DFT results

* reaction cyclo[CH2CH2CH2CH2CHCH]* → cyclo[CH2CH2CH2CHCHCH]* + H* on Si-terminated C49-TiSi2(021) (axes a < c < b): harmonic transition-state theory on rev-vdW-DF2 (remark: this method missed its lab check on barriers) log10 of the forward rate constant in s⁻¹ (200 °C) 3.7, log10 of the forward rate constant in s⁻¹ (300 °C) 5.4, log10 of the forward rate constant in s⁻¹ (400 °C) 6.7, log10 of the reaction probability per collision from the gas (300 °C) -2.5
* the reaction Ni(CH3N(CH3)CHCH(CH3)O)(dmap)* → Ni(dmap)* + CH3N(CH3)CHCH(CH3)O* on Ni/Si-terminated NiSi(111), dmap: 1-dimethylamino-2-propoxide: harmonic transition-state theory on rev-vdW-DF2 (remark: this method missed its lab check on barriers; the saddle has no imaginary mode on a rigid slab; the barrier may be too low, as DFT didn't follow the whole path) log10 of the forward rate constant in s⁻¹ (200 °C) 10.5, log10 of the forward rate constant in s⁻¹ (300 °C) 10.9, log10 of the forward rate constant in s⁻¹ (400 °C) 11.3, log10 of the backward rate constant in s⁻¹ (300 °C, per site at unit coverages) -3.2